{"formula": "(010) m-ZrO2 surface", "case": "slab thickness = 7.8 Å", "xc": "PBEsol", "surface energy [J m-2]": 2.45, "observed": "ZrO2 (monoclinic, P21/c): mean surface energy = 1.9 J/m² (surface enthalpy, derived from calorimetric data)"}
{"formula": "(100) orthorhombic Br2 Cu1 Li1 surface", "sg": "Pmn2_1", "case": "slab thickness = 4.0 Å", "xc": "LDA", "remark": "doubtful: it includes the strain energy of another functional's geometry", "surface energy [J m-2]": 0.31}
{"formula": "Fe3Ni2", "sg": "C2/m", "case": "(100) surface, 5.8 Å film", "xc": "PET-OMat-S (machine-learned potential)", "surface energy [J m-2]": 2.20}
{"formula": "(110) cubic Mn surface", "sg": "Fm-3m", "case": "slab thickness = 12.4 Å", "xc": "WC", "remark": "doubtful: it includes the strain energy of another functional's geometry", "surface energy [J m-2]": 3.33}
{"formula": "(110) cubic GaP surface", "case": "slab thickness = 17.3 Å", "xc": "PET-OMAD-S (machine-learned potential)", "surface energy [J m-2]": 0.88, "observed": "surface energy = 1.9 J/m² (zinc-blende, (110) face)"}
{"formula": "(100) monoclinic Mg5 O6 Zn1 surface", "sg": "C2/m", "case": "slab thickness = 19.0 Å", "xc": "MACE-MPA-0 (machine-learned potential)", "surface energy [J m-2]": 0.70}
{"formula": "(11-20) rhombohedral F4 La1 Rb1 surface", "sg": "R-3m", "case": "slab thickness = 8.3 Å", "xc": "LDA", "surface energy [J m-2]": 0.50}
{"formula": "(001) C49 ZrSi2 surface", "case": "slab thickness = 7.3 Å", "xc": "r²SCAN", "remark": "doubtful: it includes the strain energy of another functional's geometry", "surface energy [J m-2]": 1.57}
{"formula": "TiO2(B)", "case": "(100) face, slab thickness = 11.6 Å", "xc": "PBEsol", "surface energy [J m-2]": 1.52, "observed": "TiO2 (rutile, P42/mnm): mean surface energy = 2.2 J/m² (anhydrous surface)"}
{"formula": "(110) cubic Te1 Zn1 surface", "sg": "F-43m", "case": "slab thickness = 13.1 Å", "xc": "MACE-MPA-0+D3(BJ) (machine-learned potential)", "surface energy [J m-2]": 0.41, "observed": "surface energy = 0.56 J/m² ((110) face, fracture energy, fracture experiments)"}
{"formula": "(110) tetragonal Ge1 Mo1 Si1 surface", "sg": "I4mm", "case": "slab thickness = 11.4 Å", "xc": "LDA", "surface energy [J m-2]": 2.27}
{"formula": "(110) orthorhombic Co1 Fe3 Ni2 surface", "sg": "Pmmm", "case": "slab thickness = 6.2 Å", "xc": "PBE", "surface energy [J m-2]": 2.15}
{"formula": "(010) orthorhombic Al1 Ru3 surface", "sg": "Immm", "case": "slab thickness = 4.3 Å", "xc": "SevenNet-l3i5 (machine-learned potential)", "surface energy [J m-2]": 2.07}
{"formula": "(11-20) rhombohedral GeSe surface", "case": "slab thickness = 7.8 Å", "xc": "PBEsol", "surface energy [J m-2]": 0.34}
{"formula": "(10-10) hcp Ru surface", "sg": "P6_3/mmc", "case": "slab thickness = 11.6 Å", "xc": "EAM (force field)", "surface energy [J m-2]": 2.93}
{"formula": "(110) cubic Ag1 Mg1 surface", "sg": "Pm-3m", "case": "slab thickness = 6.9 Å", "xc": "MACE-MPA-0 (machine-learned potential)", "surface energy [J m-2]": 0.78}